Formula; Space group; Case; Method; Remark; Theoretical band gap [eV]
thortveitite-type Cr₂P₂O₇; -; -; HSE06; -; 3.85
V₂CaO₆; C2/m; uniaxially strained by -0.5% along [010]; HSE06; -; 4.55
PtCoTi₆; I4/mmm; (001)-plane biaxial strain: +2%; LDA; -; 0.00
SnCu₂BeSe₄; Fmm2; -; HSE06; doubtful; 0.62